With LC-ωPBE-D3(BJ)/SMD//B3LYP-D4, we obtain for the aqueous oxidation of the Si-Si bond of SiH2F-SiH3 (a cluster model of silicon) by H2O2 with NH3 (3 further explicit waters, etchant at 1 mol/L, its parts already together, an alternative to the lowest path found, multistep oxidation) (remark: this method missed its lab check) a Gibbs free energy barrier at 25 °C (largest rise from the reactants or any preceding minimum) of 51.7 kJ mol⁻¹.

Calculations on the reaction O-H* + BCl3 → O-BCl2* + HCl (first ligand exchange) on hydroxylated wurtzite ZnO(0001), with 5.6 bridging OH per nm² (1.08 nm² cell) with rev-vdW-DF2//r2SCAN+rVV10 (remark: not checked against measurements; other bonds change too; the polar slab has an unscreened field) yield a reaction energy from separated reactants to separated products of -1.34 eV, a reaction energy from isolated reactants to adsorbed products (before desorption) of -1.76 eV and an energy cost of releasing the product molecule from the surface into the gas phase of 0.42 eV.